Computed values

PBEsol on HSE06 geometries predicts that a Pd atom occupying a Si lattice site (Pd<sub>Si</sub>) in 4H-silicon carbide (4H stacking, Q = -2 e, electron spin 1, hexagonal (h) Si position, defect symmetry ≈ C_3v) (remark: the ground state is unsure) has a spin population summed over all C atoms of 1.07 electrons, a spin population summed over all Pd atoms of 0.64 electrons and a spin population summed over all Si atoms of 0.29 electrons.
DD-PBE0 on HSE06 geometries predicts that Mg on C's site next to interstitial C in C [Fd-3m] (charge -1, spin 1/2, about Cs symmetry) has a spin population summed over all C atoms of 1.00 electrons and a spin population summed over all Mg atoms of 0.00 electrons.